## Hf3Nb2As3 in P63/mcm
r2SCAN results
volume: 18 Å³/atom